DFT results

- GdV$_{2}$O$_{4}$ (space group Pnma, no. 62): r²SCAN cell volume per atom 11 A^3/atom
- Ba$_{6}$Rh (space group Pnma, no. 62): r²SCAN cell volume per atom 58 A^3/atom
- ScTi4N6 (space group C2/m): r²SCAN cell volume per atom 10 A^3/atom
- W$_{2}$Mo$_{5}$ (space group R-3m, no. 166): r²SCAN cell volume per atom 16 A^3/atom